Simulation summary

Ag3ScF7 [Cm, no. 8] by r2SCAN → enthalpy of formation -2.30 eV per atom
perovskite CrPuO3 by r2SCAN+U → enthalpy of formation -3.01 eV per atom
MgCrAs2O7 [P21/c, no. 14] by r2SCAN+U → spacing between the uppermost valence band and the next one of like spin 0.01 eV
Ba6Pt3Bi [P21/m, no. 11] by r2SCAN → N(EF) 0.49 per eV per atom
Sr2CoMoO6 [Fm-3m] by HSE06 → maximum absolute site-projected moment within Co spheres 2.62 μB
C28H34N4O4 [P-1, no. 2] by r2SCAN+rVV10 → energy separation ΔE to the next valence band 0.30 eV
Rh3ZnIn3 [R-3m, no. 166] by r2SCAN → volume magnetization μ0M 0.048 T, degree of spin polarisation at the Fermi energy 22 %
Y2NiP2 [P63/mmc] by r2SCAN → Drude plasma frequency 2.66 eV, Fermi velocity vF (rms) 4.02 ×10⁵ m/s, bulk resistivity × electron mean free path 30.1 ×10⁻¹⁶ Ω m², minimum unscreened plasma frequency 1.63 eV, ωp,max 3.04 eV, ρλ product along the best axis 22.9 ×10⁻¹⁶ Ω m²
Mn2MoAl [Fm-3m] by r2SCAN → ε′(633 nm) 8.9, ε″(633 nm) 18
MgHf3N [Cmcm, no. 63] by r2SCAN → mean atomic volume 17.8 Å3/atom
Cs2RbGaF6 [Fm-3m, no. 225] by r2SCAN shifted to the HSE06 gap → long-wavelength index of refraction 1.49, optical permittivity ε_opt 2.21, RI at 589 nm 1.50, Abbe number 93, lowest photon energy with direct absorption coefficient α_dir ≥ 1 μm⁻¹ 8.81 eV, theoretical absorption onset relative to the band gap 0.31 eV
Zr5Ni2Ir [I4/mcm, no. 140] by r2SCAN → interband part of Im ε(ω) at a photon energy of 3 eV 17, interband part of Im ε(ω) at a photon energy of 5 eV 10